DFT results

Formula  Case  Theory  Remark  Result
(0001) β-Si$_{3}$N$_{4}$ bearing 6.0 Si-H bonds and 6.0 NH groups per nm²  etch step (*N)2(*NH)SiH + HF(g) + NH3(g) → (*N)2SiHF···*NH2 + NH3(g) (HF adding across the Si-N back bond (to *NH), with NH3 as the proton's relay), computational cell spanning 1.50 nm² in the surface plane  transition-state theory on rev-vdW-DF2//r2SCAN+rVV10  r2SCAN+rVV10 missed its lab check on barriers; the products lie above the transition state  log10 of the rate constant in s⁻¹ for passage from the adsorbed state through the TS at 25 °C -7.2; log10 of the rate constant in s⁻¹ for passage from the adsorbed state through the TS at 250 °C 0.6; log10 of the rate constant in s⁻¹ for passage from the adsorbed state through the TS at 600 °C 4.7
SiO$_{2}$(101) (α-cristobalite, 4.9 single silanols/nm²)  reaction O-Pd(acac)* + HCOOH → O-Pd(O2CH)* + Hacac (co-reactant's ligand exchange; following O-H* + Pd(acac)2 → O-Pd(acac)* + Hacac; the grafted Pd is bonded to one O and one OH of the surface), calculated in a cell of 1.63 square nanometers  transition-state theory on rev-vdW-DF2//r2SCAN+rVV10  r2SCAN+rVV10 missed its lab check on barriers; the products lie above the transition state  lg(k/s⁻¹) for passage over the barrier from the adsorbed state at 300 °C 2.4; lg(k/s⁻¹) for passage over the barrier from the adsorbed state at 400 °C 3.9